DFT results

H2O adsorbed on a full inhibitor layer of benzotriazole (bound by benzotriazole + OH* → C6H4N3* + H2O; 2.1 per nm²) on amorphous SiO$_{2}$ surface with an OH density of 4.1 nm⁻² (1.45 nm² supercell) was studied in transition-state theory on r2SCAN+rVV10 (remark: this method missed its lab check on layers' densities and losses; one patch of a glass that a learned potential made; the slab has a lower form), where its Arrhenius activation energy for molecular desorption (250 °C) equals 0.62 eV, its log10(A$_{des}$ / s⁻¹) for molecular desorption at 250 °C equals 16.6, its log10 of the molecular desorption rate constant in s⁻¹ at 150 °C equals 9.2, its log10 of the molecular desorption rate constant in s⁻¹ at 250 °C equals 10.6, its log10 of the molecular desorption rate constant in s⁻¹ at 350 °C equals 11.6 and its log10 of the molecular desorption rate constant in s⁻¹ at 450 °C equals 12.3.